Calculated properties

Calculations on C2(ads) on TiSi2(021) (C49 structure, Si termination, a < c < b) with optB88-vdW//rev-vdW-DF2 (remark: the same calculation in rev-vdW-DF2 missed its lab check) yield a formation energy (reference species: CH4(g), H2(g)) of 3.39 eV.
With rev-vdW-DF2, we obtain for the COOH adsorbate on an ε-TaN(10-11) slab with N termination (remark: this method missed its lab check) a formation energy w.r.t. H2O(g) + CH4(g) + H2(g) of -0.40 eV.
Calculations on CH3CHCH adsorbed on Al/Sc-terminated Al3Sc(111) with optB88-vdW//rev-vdW-DF2 (remark: the same calculation in rev-vdW-DF2 missed its lab check) yield a formation energy (reference species: CH4(g), H2(g)) of 2.42 eV.
Calculations on Ru(Me-amd)2 adsorbed on Al-terminated RuAl(100) (Me-amd: N,N'-dimethylacetamidinate) with rev-vdW-DF2 (remark: this method missed its lab check) yield a ΔEf [Ru(s), CH4(g), NH3(g), H2(g) reference] of 6.56 eV.
Calculations on the surface monovacancy on fcc Cu(110) (bigger slab supercell, 160 atomic sites, without reconstruction) with RPBE (remark: not checked against measurements) yield a formation energy relative to the bulk of 0.26 eV.
Calculations on an Al(CH3)2ClI adsorbate on γ-phase TiAl(110) with Al termination with rev-vdW-DF2 (remark: this method missed its lab check) yield a ΔEf (vs. Al(s), CH4(g), HCl(g), HI(g), H2(g)) of -2.43 eV.
With r²SCAN+rVV10//rev-vdW-DF2, we obtain for cyclo[C(CH2CH3)(SiI2)CHCHCHCH]* on Ni-terminated δ-Ni2Si(100) (b < a < c setting) (remark: the same calculation in rev-vdW-DF2 missed its lab check; some starts fell apart, so it may be short-lived) a reaction energy of formation from gaseous CH4, SiH4, HI and H2 of 2.87 eV.
Calculations on fluorine incorporated in place of oxygen in an amorphous InGaZnO4 network quenched at 270 kelvin per picosecond (on O site, pre-defect bond distances 1.89 Å to Ga and 2.04/2.04/2.10 Å to Zn, EC − EF = 0, w.r.t. ½F2 and ½O2) with HISS (remark: a learned potential made the glass; not checked against measurements; one site in one model; may include the glass's own relaxation; includes a lasting rearrangement of the glass) yield a formation energy of the defect in the -1 charge state of -0.20 eV.